A15 Mo3Os (Pm-3n) was studied in r²SCAN, where its heat of formation equals 0.01 eV per atom. Within HSE06+D3, Pb4SnTeS4 (R3m) is found to have a heat of formation of -0.53 eV per atom. Within r²SCAN, Zr2MnFe3 (R-3m) is found to have a heat of formation of -0.19 eV per atom. Within r²SCAN, BaMg2RhH8 (P-3m1) is found to have a heat of formation of -0.44 eV per atom. Within r²SCAN, HfAl4C4 (P-3m1) is found to have a heat of formation of -0.41 eV per atom. Within r²SCAN+U, V9O17 (P-1) is found to have a heat of formation of -2.48 eV per atom. LaFeSi (P4/nmm) was studied in GGA-PBEsol, where its heat of formation equals -0.62 eV per atom. Within r²SCAN, GaAl2N3 (Cmc21) is found to have a heat of formation of -1.30 eV per atom. Within r²SCAN+rVV10, InTeS (P21/c) is found to have a heat of formation of -0.49 eV per atom. Ba2NiUO6 (Fm-3m) was studied in r²SCAN, where its heat of formation equals -2.95 eV per atom. YSbS4 (P-1) was studied in r²SCAN+rVV10, where its heat of formation equals -1.02 eV per atom. Within r²SCAN, ZrMoN (P4/nmm) is found to have a heat of formation of -1.28 eV per atom. clinobarylite (BaBe2Si2O7) was studied in r²SCAN, where its heat of formation equals -3.16 eV per atom. ScHf5N6 (C2/m) was studied in r²SCAN, where its heat of formation equals -1.97 eV per atom. La3RuIn (P63/mmc) was studied in r²SCAN, where its heat of formation equals -0.50 eV per atom. Within r²SCAN, CaZn2N2 (P-3m1) is found to have a heat of formation of -0.55 eV per atom. Within HSE, Ge2V3O8 (Cmce) is found to have a heat of formation of -2.26 eV per atom. When Cu3Se2 (P-421m) is measured, the formation enthalpy is -96.8 kJ/mol (298.15 K, mean of direct synthesis calorimetry and electrochemical cell results). Cu3Se2 (P-421m) was studied in GGA-PBEsol, where its heat of formation equals -0.13 eV per atom. Within HSE, ScAsO3 (R3m) is found to have a heat of formation of -2.44 eV per atom. Within r²SCAN, TiTaAlC (P-3m1) is found to have a heat of formation of -0.70 eV per atom. Within r²SCAN+rVV10, MgMnTe2 (P-4m2) is found to have a heat of formation of -0.78 eV per atom. Ti8GeSi7 (P-1) was studied in r²SCAN, where its heat of formation equals -0.77 eV per atom. Within r²SCAN+rVV10, Ra5Sb2O2 (P4/mmm) is found to have a heat of formation of -1.82 eV per atom. Within r²SCAN, Rb3AuSn4 (Pmmn) is found to have a heat of formation of -0.39 eV per atom.